First-principles data

| compound | space group | theory | result |
|---|---|---|---|
| ordered Zr<sub>3</sub>In<sub>0.5</sub>Ga<sub>0.5</sub> | P4/mmm | r²SCAN | shortest Zr–Ga bond length 3.07 Å; NN Zr–Zr separation 3.07 Å; shortest Zr–In bond length 3.12 Å |
| La<sub>3</sub>Fe<sub>4</sub>Al<sub>2</sub> | C2/m | r²SCAN | shortest Fe–Al bond length 2.51 Å; NN Fe–Fe separation 2.55 Å; shortest La–Fe bond length 2.83 Å |
| LaCo<sub>2</sub>Ga<sub>9</sub> | P6/mmm | r²SCAN | shortest Co–Ga bond length 2.25 Å; shortest La–Ga bond length 3.41 Å |
| C<sub>12</sub>H<sub>10</sub>CrO<sub>3</sub>S | P2<sub>1</sub> | r²SCAN+rVV10 | shortest H–C bond length 1.08 Å; shortest C–O bond length 1.16 Å; NN C–C separation 1.40 Å; shortest Cr–C bond length 1.81 Å; shortest C–S bond length 1.83 Å |
| Zr8Co2C | C2/m | r²SCAN | shortest Zr–C bond length 2.27 Å; shortest Zr–Co bond length 2.57 Å |
| Ti<sub>6</sub>PtSe<sub>2</sub> | P-62m | r²SCAN | shortest Ti–Pt bond length 2.52 Å; shortest Ti–Se bond length 2.61 Å |
| LaY<sub>5</sub>Ag<sub>6</sub> | Cmmm | r²SCAN | shortest Y–Ag bond length 3.09 Å; shortest La–Ag bond length 3.22 Å |
| NbNi<sub>6</sub>Ga | P4/mmm | r²SCAN | shortest Ni–Ga bond length 2.51 Å; NN Ni–Ni separation 2.51 Å; shortest Nb–Ni bond length 2.55 Å |